HISS gives S_C near the 4H-SiC(11-20)/SiO2 interface (2.2 Å into the 4H-SiC from interface 1) (remark: one site in one model; the same calculation in HSE06 missed its lab check) a transition level above valence band of 4H-SiC (+1/0) of 1.84 eV.
DFT (r2SCAN) gives a Si vacancy near the Al2O3/4H-SiC(0001) interface (3-C, 1-O bonded site 0.8 Å into 4H-SiC from interface 1, Si face (0001) against Al2O3) (remark: one site in one model; the defect moves or rebonds away from this site; not converged with the cell's size; the same calculation in HSE06 missed its lab check) a transition level above valence band of 4H-SiC (+2/-4) of 1.18 eV.